{"compound": "Ge-Ge bond oxidation by aqueous peracetic acid (Ge cluster model Ge(OH)2F-GeH3)", "system": "3 further explicit waters, etchant at 1 mol/L, multistep oxidation", "method": "ωB97M-V/SMD//B3LYP-D4", "remark": "this method missed its lab check; probably too high, as this functional overestimates saddles with a long O-O bond", "electronic energy of the third transition state relative to the separated reactants (Ge-O forms, Ge-Ge breaks and O-O breaks) [kJ/mol]": 43.9}